First-principles data

Compound & Symmetry & Case & Method & Remark & Result \\
\hline
Rb3GaF6 & P-1 & Cd_Ga, 1/4 substitution & r2SCAN+rVV10 & - & calculated widest DOS gap near the Fermi level E_F 5.610 eV; calculated E_gap (HOMO-LUMO) 0.000 eV \\
Zr2PdGe2 & C2/m & neutral V_Ge (next to 1 Ge, 3 Pd and 5 Zr), vs. pure elements, 30 atoms/cell & SG4 & doubtful: it includes the strain energy of another functional's geometry & E_form 2.36 eV \\